GeSiO4 (F-43m) by PBEsol+U (remark: doubtful) -> hole mass (harmonic mean over directions) 1.711 m_e
NbSiC2 (P3m1) by LAK -> density of states within about 0.4 eV of the Fermi level 0.247 states/eV per atom
SnCdSeTe (Pmm2) by DFT (LDA) -> density 6.791 g/cm³, mean distance to the nearest neighbour 2.801 Å, lattice constant a 4.297 Å, lattice constant b 5.709 Å, lattice constant c 4.364 Å, mean distance from the Sn site to its 4 nearest neighbours 2.918 Å
Be3B2O6 (P42/mnm), -3% uniaxial strain along [100] by PET-OMat-S+D3(BJ) (machine-learned potential) -> volume 6.9 Å³/atom
ordered PbS0.8Se0.2 (Immm) by MACE-MPA-0 (machine-learned potential) -> volume 27.9 Å³/atom
Sn3PtS5Se3 (Pm) by MACE-MPA-0+D3(BJ) (machine-learned potential) -> bulk modulus 41 GPa
PdMnSbBi (P3m1), -1.5% (0001) biaxial strain by PET-OMat-S (machine-learned potential) -> volume 21.9 Å³/atom
ZrSi5N8 (I-4) by PET-MAD-S 1.6 (machine-learned potential) -> lowest optical phonon at the zone centre (negative if imaginary) 91.12 cm⁻¹
Cu2SrO2 (I41/amd), +0.8% (001) biaxial strain by rigid-ion Morse (force field) (remark: doubtful: it relaxed to a cell whose proportions differ from the given one's by over 8%) -> volume 13.8 Å³/atom
Ni7Pd (C2/m) by DFT (LDA) -> magnetic moment 0.57 μB/atom
ZnSr3O4 (Pm-3m) by rigid-ion Morse (force field) -> longitudinal speed of sound in a polycrystal 5.244 km/s, transverse speed of sound in a polycrystal 2.975 km/s, elastic Debye temperature 393.7 K
W3Ge2Si4 (C2/m) by DFT (PBEsol) -> shortest distance from Si to its first shell of neighbours 2.582 Å, longest distance from Si to its first shell of neighbours 2.686 Å
Al4Ni4Co3 (P3m1) by DFT (PBEsol) -> density 6.684 g/cm³, mean distance to the nearest neighbour 2.361 Å, lattice constant a 3.940 Å, lattice constant c 9.602 Å, mean distance from the Al site to its first shell of neighbours 2.510 Å
ordered Hf0.5Ti0.5SiO4 (I-4m2) by DFT (PBE) -> calculated band gap 2.51 eV
ordered HfGe0.5Si0.5O4 (Cmm2) by mBJ -> electron effective mass 0.78 m_e
ordered Hf0.75Zr0.25S1.5Se0.5 (Cm), -1.2% (100) biaxial strain by PBE+D3(BJ) -> lattice constant a 24.30 Å, lattice constant b 3.595 Å, lattice constant c 6.210 Å, density 6.183 g/cm³, mean distance to the nearest neighbour 2.550 Å, shortest distance from Hf to its first shell of neighbours 2.525 Å